DFT results

transition-state theory on optB88-vdW//r²SCAN+rVV10 predicts that Mo(CO)6 adsorbed on a full inhibitor layer of octylphosphonic acid (bound by OctPO3H2 → PC8H18O3* + ½ H2; 5.4 per nm²), less one molecule per cell, on bare tungsten(110) (1.48 nm² surface unit cell) (remark: not checked against measurements; the reference layer relaxed to a lower form; with estimated vibrations) has an Arrhenius activation energy of molecular desorption at 250 °C of 0.60 eV, a common logarithm of k_des in s⁻¹ for the molecularly adsorbed species leaving intact at 150 °C of 9.3, a common logarithm of k_des in s⁻¹ for the molecularly adsorbed species leaving intact at 250 °C of 10.7 and a common logarithm of k_des in s⁻¹ for the molecularly adsorbed species leaving intact at 350 °C of 11.6.

transition-state theory on rev-vdW-DF2//r²SCAN+rVV10 gives MoCl5 adsorbed on a full inhibitor layer of ethanol (bound by EtOH → C2H5O* + ½ H2; 5.7 per nm²) on bare ruthenium(0001) (1.57 nm² surface unit cell) (remark: not checked against measurements; it binds more strongly between the inhibitors; the adsorbed precursor is ionized, so this holds only at about one per cell; with estimated vibrations) an Arrhenius activation energy of molecular desorption at 400 °C of 1.28 eV, a common logarithm of k_des in s⁻¹ for the molecularly adsorbed species leaving intact at 250 °C of 4.4, a common logarithm of k_des in s⁻¹ for the molecularly adsorbed species leaving intact at 400 °C of 7.2 and a common logarithm of k_des in s⁻¹ for the molecularly adsorbed species leaving intact at 550 °C of 9.0.

transition-state theory on optB88-vdW//r²SCAN+rVV10 gives pivalic acid adsorbed on bare Mo(110) (1.12 nm² cell) (remark: not checked against measurements) an Arrhenius activation energy of molecular desorption at 250 °C of 1.92 eV, a common logarithm of k_des in s⁻¹ for the molecularly adsorbed species leaving intact at 150 °C of -4.3, a common logarithm of k_des in s⁻¹ for the molecularly adsorbed species leaving intact at 250 °C of 0.1, a common logarithm of k_des in s⁻¹ for the molecularly adsorbed species leaving intact at 350 °C of 3.1 and a common logarithm of k_des in s⁻¹ for the molecularly adsorbed species leaving intact at 450 °C of 5.2.

transition-state theory on r²SCAN+rVV10 gives methanesulfonic acid adsorbed on methylated a-SiO₂ (SiOCH model) with 2.8 Si-CH₃ and 1.4 OH per nm² (1.45 nm² surface unit cell) (remark: not checked against measurements; one patch of a glass that a learned potential made; the slab may have a lower form) an Arrhenius activation energy of molecular desorption at 250 °C of 0.88 eV, a log10 A (s⁻¹), molecular desorption, 250 °C of 17.7, a common logarithm of k_des in s⁻¹ for the molecularly adsorbed species leaving intact at 150 °C of 7.2, a common logarithm of k_des in s⁻¹ for the molecularly adsorbed species leaving intact at 250 °C of 9.3, a common logarithm of k_des in s⁻¹ for the molecularly adsorbed species leaving intact at 350 °C of 10.6 and a common logarithm of k_des in s⁻¹ for the molecularly adsorbed species leaving intact at 450 °C of 11.6.